Task: estimate the HSE06 hybrid DFT result for a neutral indium vacancy (V<sub>In</sub>) (site 3 of 4) in In<sub>4</sub>Al<sub>2</sub>P<sub>5</sub>Sb in #1 (48-atom cell, from the pure elements) (remark: doubtful: it includes the strain energy of another functional's geometry).
Answer: formation energy 5.34 eV

Q: What does r2SCAN meta-GGA give for a neutral lithium interstitial (Li<sub>i</sub>) in pyrite-type palladium pernitride (48-atom cell, Pd-rich)?
A: The formation energy is 0.00 eV.